Computed values

Crystal; Space group; Theory; Remark; Result
Fe6ZnInH2; P4/mmm, tetragonal; DFT (r2SCAN); -; "maximum local magnetic moment 2.45 μB; magnetisation μ_0M 1.63 T; magnitude of the spin polarization at the Fermi level 6 %; energy change from FM to the most stable non-FM ordering 58 meV per magnetic atom"
Mg2Ni5O4F6; R-3m, rhombohedral; r2SCAN+U; the magnetic order is undecided; "maximum local magnetic moment 1.70 μB; magnetisation μ_0M 0.13 T"
Tl3Ti3I14; P-1, triclinic; r2SCAN+rVV10; the magnetic order is undecided; "maximum local magnetic moment 0.90 μB; magnetisation μ_0M 0.02 T; energy change from FM to the most stable non-FM ordering 0.0 meV per magnetic atom"
K6Mn7Sb3O18; P1, triclinic; r2SCAN+U; -; "maximum local magnetic moment 4.20 μB; magnetisation μ_0M 0.10 T; energy change from FM to the most stable non-FM ordering -17 meV per magnetic atom"